* Mg-doped Σ7 (321)[-111] symmetric tilt grain boundary in fcc Rh, area per solute atom of 0.81 nm²: DFT-r2SCAN (remark: not checked against measurements; the host has moments that may be an artifact) solute segregation energy at the fracture surface, lowest-energy site of both surfaces, relative to a substitutional site in bulk Rh (negative means attraction to the surface) -1.15 eV